Simulation summary

Q: What does HISS give for the (11-20) face of CsIF6 (R-3, No. 148) (12.2 Å film)?
A: The ionization energy is 8.86 eV.

Task: estimate the r2SCAN meta-GGA result for a (110) film of CaLa4Au5 (about 10 Å thick ({110} on the underlying cubic axes)).
Answer: work function 2.77 eV

Task: estimate the r2SCAN-L result for Pd substituting for Cu in LaCu2Al3 (P6/mmm) (1 in 18).
Answer: density of states within about 0.4 eV of the Fermi level 0.317 states/eV per atom

Task: estimate the SCAN result for Zn(Ga) (next to 3 As and 1 P) in Ga3Al3PAs5 (Pmm2, No. 25) (1 in 6).
Answer: calculated widest gap near the Fermi level 1.421 eV and calculated gap between filled and empty levels 0.000 eV